Computed values

compound  case  functional  remark  E(+1/0) − E_V, with E_V of InP [eV]
O vacancy in the interfacial region between Al₂O₃ and the In-terminated InP(001) substrate  0.7 Å into the amorphous Al2O3 from interface 2, the lower cation-terminated (001) face of InP against Al2O3, at a site bonded to 2 Al + 1 In  DFT-r2SCAN  one site in one model; one charge is only metastable; the same calculation in HSE06 missed its lab check  -0.19